Calculated properties

r2SCAN+rVV10 run on Pt (111) [Fm-3m] on a Pt3Si (11-1) [C2/m] substrate finished: work per unit area to separate the interface into two free surfaces = 3.77 J/m^2, minimum atom–atom distance between film and substrate = 2.48 Å, work function difference (film minus the substrate) = 0.485 eV
r2SCAN+rVV10 run on Ni (001) on a N-terminated TaN (11−21) (ε-TaN structure) substrate finished: reversible work per unit area to separate the interface into two free surfaces = 3.41 J/m^2, metal–substrate work of adhesion W_a (not exceeding 2σ_metal) = 3.41 J/m^2, wetting angle θ = 80.2 deg, separation between the metal and substrate slabs = 1.42 Å
r2SCAN+rVV10 run on GaF3 (01-12) [R-3c] on an AlF3 (01-12) [R-3c] substrate finished: work per unit area to separate the interface into two free surfaces = 2.17 J/m^2, minimum atom–atom distance between film and substrate = 1.81 Å, interface dipole = -0.422 eV
r2SCAN+rVV10 run on I4/mmm MoSi2(110) on Immm Sr2PdO3(001) (remark: this method failed a lab check: work of separation) finished: work per unit area to separate the interface into two free surfaces = 0.912 J/m^2
r2SCAN+rVV10 run on CaBr2 (010) [Pnnm] on a HfSiO4 (101) [I41/amd] substrate finished: work per unit area to separate the interface into two free surfaces = 1.22 J/m^2, minimum atom–atom distance between film and substrate = 2.35 Å, interface dipole = 2.67 eV
r2SCAN+rVV10 run on Fm-3m ScS(100) on Pmn21 AgCu2PS4(010) (remark: this method failed a lab check: work of separation) finished: work per unit area to separate the interface into two free surfaces = 0.842 J/m^2
r2SCAN+rVV10 run on P42/mnm GeO2(100) on I-43d Bi4Si3O12(110) finished: work per unit area to separate the interface into two free surfaces = 0.775 J/m^2, minimum atom–atom distance between film and substrate = 1.80 Å, interface dipole = 1.12 eV
r2SCAN+rVV10 run on MoO2 (10-1) [P21/c] on a La (111) [Fm-3m] substrate finished: work per unit area to separate the interface into two free surfaces = 3.49 J/m^2, minimum atom–atom distance between film and substrate = 2.25 Å, work function difference (film minus the substrate) = 1.45 eV
r2SCAN+rVV10 run on P-3m1 La2O3(0001) on P-3m1 Pr2O2S(0001) finished: work per unit area to separate the interface into two free surfaces = 2.20 J/m^2, minimum atom–atom distance between film and substrate = 2.41 Å, interface dipole = -0.353 eV
r2SCAN+rVV10 run on PrMg2 (111) [Fd-3m] on a LaMg2 (111) [Fd-3m] substrate finished: work per unit area to separate the interface into two free surfaces = 2.02 J/m^2, minimum atom–atom distance between film and substrate = 3.06 Å, work function difference (film minus the substrate) = -0.592 eV
r2SCAN+rVV10 run on Mn2Au (110) [I4/mmm] on a Mg (0001) [P63/mmc] substrate finished: work per unit area to separate the interface into two free surfaces = 2.04 J/m^2, minimum atom–atom distance between film and substrate = 2.64 Å, work function difference (film minus the substrate) = 0.788 eV
r2SCAN+rVV10 run on I4/mmm In(101) on P6/mmm YGa2(0001), fit 4 finished: work per unit area to separate the interface into two free surfaces = 2.30 J/m^2, minimum atom–atom distance between film and substrate = 3.13 Å, work function difference (film minus the substrate) = 0.234 eV
r2SCAN+rVV10 run on LiCl (100) [Fm-3m] on a Ba2ZrS4 (001) [I4/mmm] substrate finished: work per unit area to separate the interface into two free surfaces = 0.403 J/m^2, minimum atom–atom distance between film and substrate = 2.44 Å, interface dipole = 0.580 eV
r2SCAN+rVV10 run on Sr2Si (100) [Pnma] on a MgSb2O6 (101) [P42/mnm] substrate finished: work per unit area to separate the interface into two free surfaces = 2.69 J/m^2, minimum atom–atom distance between film and substrate = 2.37 Å, interface dipole = -2.99 eV
r2SCAN+rVV10 run on TlBr (110) [Pm-3m] on a Ba3P2O8 (0001) [R-3m] substrate finished: work per unit area to separate the interface into two free surfaces = 0.401 J/m^2, minimum atom–atom distance between film and substrate = 2.71 Å, interface dipole = 1.46 eV
r2SCAN+rVV10 run on Bi (0001) on a Nb-terminated Nb2AlC (0001) (211 MAX type) substrate finished: reversible work per unit area to separate the interface into two free surfaces = 1.86 J/m^2, metal–substrate work of adhesion W_a (not exceeding 2σ_metal) = 0.622 J/m^2, wetting angle θ = 0 deg, separation between the metal and substrate slabs = 2.47 Å